Computed values

| crystal | space group | system | theory | remark | result |
|---|---|---|---|---|---|
| NH2-functionalized α-cristobalite SiO2(101) (4.9 groups/nm²) | - | Si atom (in Cl5Si2; bonded to 2 Cl and Si, and to N of the surface) of the adsorbed product of the step N-H* + Si2Cl6 → N-Si(SiCl3)Cl2* + HCl (SiCl3 = trichlorosilyl), coverage 0.61 per nm² | HSE06 ΔSCF on r2SCAN+rVV10 geometries | its lab check passed, but had no case like this; one of several forms of this termination; the surface is metastable, as it has a lower form; the product may have lower forms | core-level Si 2p3/2 binding energy (from the vacuum level of the adsorbate-free surface, calibrated to one measured line) 107.18 eV; core-level Si 2p3/2 binding-energy shift (relative to the substrate's own line) 0.15 eV |
| tantalum mononitride | P-62m, hexagonal | one B atom captured by the Ta monovacancy, the lowest of the inequivalent Ta sites, B next to 2 N | r2SCAN | - | shortest B-N distance 1.55 Å; distance of B from the nearest ideal Ta site (a vacated one) 0.88 Å |
| β-Ga2O3 | C2/m | Ca on Ga's site next to Li on Ga's site, in its lowest form at each charge | DD-r2SCAN | not checked against measurements | lowest principal value of the elastic dipole (positive if it expands the crystal) (charge -1, Fermi level at the valence band top) 1.1 eV; middle principal value of the elastic dipole (positive if it expands the crystal) (charge -1, Fermi level at the valence band top) 17.4 eV; highest principal value of the elastic dipole (positive if it expands the crystal) (charge -1, Fermi level at the valence band top) 19.4 eV |
| the gas-phase dissociative electron attachment e⁻ + PMe2(SiMe3) → PMe2⁻ + SiMe3 | - | - | B2GP-PLYP-D3(BJ)//ωB97X-D3(BJ) | not checked against measurements | thermochemical threshold energy at 0 K 2.52 eV |
| osmium monosilicide | Pm-3m, cubic | free-standing (100) slab, 0.73 nm thick,, 5 atomic layers, both faces Si-terminated | RPBE on rescaled r2SCAN geometries | a lower magnetic state may have been missed; functionals differ widely on its moments | largest atomic magnetic moment 0.00 μB |
| (-111)-oriented monoclinic ZrO2 after surface hydroxylation (4.5 × 10¹⁴ OH/cm² in bridging sites) | - | C atom (bonded to 3 H and In; 1.3 Å above the adsorbate-free surface's top heavy atom) of intact adsorbed InMe3, coverage 0.75 per nm² | HSE06 ΔSCF on r2SCAN+rVV10 geometries | its lab check passed, but had no case like this; a bond of the surface opens | core-level C 1s binding energy (from the vacuum level of the adsorbate-free surface, calibrated to one measured line) 288.10 eV |
| halite-structured Al0.67Sc0.33N with a cation-site Ti occupancy of 8.33% and an anion-site C occupancy of 8.33% | - | stress-free, one quasi-random Al28Sc16Ti4C4N44 cell | LDA | not checked against measurements | lattice constant a 4.203 Å |
| bixbyite indium(III) oxide | - | vanadium replacing In, charge 0, spin 1, on the In site with 6 O at a mean 2.19 Å, about C2 symmetry, nucleus: In with 6 O at 2.14 to 2.23 Å, 3.33 Å from the atom with the most spin, mean of 2 alike | DD-PBE0 on HSE06 geometries | rough, as it's sensitive to the k-mesh; the isotropic part lacks core polarization | isotropic ¹¹⁵In hyperfine coupling a 61.6 MHz; axial ¹¹⁵In hyperfine coupling b (A∥ = a + 2b) 1.22 MHz |
| adsorbate-free Si(001)-(2 × 1) | - | reaction AlCl3(g) → AlCl2* + Cl* (dissociative adsorption; the two halves go to the two atoms of one dimer) at whichever two nearby dimer atoms give the lowest path (bare Si and bare Si), 2.36 nm² cell | r2SCAN+rVV10 | its k-points omit Γ, so the gap may be too wide | highest occupied level of the slab (before the step, relative to vacuum) -5.35 eV; lowest unoccupied level of the slab (before the step, relative to vacuum) -4.77 eV |
| H adatom added to Al/Ni-terminated NiAl(110) precovered with H at 12.8 nm⁻² | - | 0.94 nm² cell | rev-vdW-DF2 | - | net Bader charge on the adsorbate -0.57 e; work function change on adsorption 0.01 eV; highest harmonic wavenumber of the adsorbate 1438 cm-1 |
| the reaction HfCp2Cl2* → Hf(cyclo[CCHCHCHCH])CpCl2* + H* on Si-terminated HfSi(210) (axes b < c < a) | - | - | RPBE//rev-vdW-DF2 | - | activation barrier from the adsorbed reactant 1.04 eV; energy of the transition state relative to the gas-phase reactant 0.83 eV |
| gaseous IrF3(NH2) | - | name: amidotrifluoroiridium | binary-encounter-Bethe (BEB) theory on Hartree-Fock orbitals with an ωB97M-V threshold | not checked against measurements; its ionization threshold is unsure | total electron-impact ionization cross section at 12 eV 0.0548 Å² |